According to r²SCAN on HSE06 geometries, Si-site Ru (Ru_Si) in 4H-SiC (4H polytype, charge -1, spin 1/2, on the hexagonal site of Si, about Cs symmetry, nucleus: C with 4 Si at 1.88 to 1.90 Å, 4.77 Å from the atom with the most spin, mean of 2 alike) (remark: in a test radical the isotropic part was over 25% off the all-electron value) has an isotropic ¹³C hyperfine coupling constant of 22.4 MHz and a b(¹³C) (where A∥ = a + 2b) of 1.81 MHz. According to PBEsol on HSE06 geometries, a substitutional Be atom neighboring a substitutional Si atom (Be_C–Si_C) in diamond (C) (charge -1, spin 1/2, about C3v symmetry, nucleus: C with 4 C at 1.53 to 1.55 Å, 4.95 Å from the atom with the most spin, mean of 3 alike) has an isotropic ¹³C hyperfine coupling constant of 19.1 MHz, a b(¹³C) (where A∥ = a + 2b) of 1.91 MHz and a site spin magnetisation (Voronoi-cell integration) of 0.017 electrons.